Computed values

Q: What does r2SCAN give for Co3CuGa4 [P4/mmm]?
A: The states at the Fermi level per eV per atom of its element (Co 3d) is 0.50, the states at the Fermi level per eV per atom of its element (Cu 3d) is 0.077, the states at the Fermi level per eV per atom of its element (Ga 4s) is 0.025 and the states at the Fermi level per eV per atom of its element (Ga 4p) is 0.14.

Q: What does r2SCAN give for Zn2Ni4Y3 [Amm2]?
A: The nearest neighbours (Ni–Ni) is 2.44 Å, the nearest neighbours (Ni–Zn) is 2.49 Å and the nearest neighbours (Y–Ni) is 2.77 Å.